{"formula": "rhombohedral Ge7Si", "sg": "No. 146", "case": "V_Si^×, supercell size: 32 atoms, chemical potential limit: Si-rich", "xc": "PET-OMAD-S (machine-learned potential)", "formation enthalpy [eV]": 0.89}
{"formula": "trigonal CrFe2", "sg": "No. 164", "case": "(10-10)-oriented surface, slab thickness = 3.4 Å", "xc": "MEAM (force field)", "surface energy γ [J m-2]": 2.68}
{"formula": "orthorhombic FePI", "sg": "No. 31", "case": "Fe_P^×, 24 atoms/cell", "xc": "DFT-PBEsol", "remark": "doubtful", "total magnetic moment per cell [μB]": 3.001}
{"formula": "layered LiCoO2", "sg": "R-3m", "case": "Cr substituting for Co, under +2% of biaxial strain in the (0001) plane, 1 in 13", "xc": "DFT-PBE", "remark": "doubtful", "total magnetic moment per cell [μB]": 3, "maximum local spin moment [μB]": 2.297}
{"formula": "orthorhombic RuV2WO10", "sg": "No. 31", "xc": "DFT-PBEsol", "density of electronic states g(E) within roughly 0.4 eV on either side of the Fermi level [states/eV per atom]": 0.274}
{"formula": "Ge3Si3N8", "sg": "R3", "case": "neutral N vacancy (next to 3 Ge), 28-atom cell", "xc": "DFT (LDA)", "remark": "doubtful", "total magnetic moment per cell [μB]": 0.001, "maximum local spin moment [μB]": 0.000}
{"formula": "orthorhombic Bi2Se3", "sg": "Pnma", "case": "(001) surface, 22.9 Å film", "xc": "vdW-DF2", "IP [eV]": 5.57}
{"formula": "orthorhombic hafnium orthosilicate", "sg": "No. 31", "case": "(100)-oriented surface, slab thickness = 7.5 Å", "xc": "HSE06@PBE", "IP [eV]": 7.43}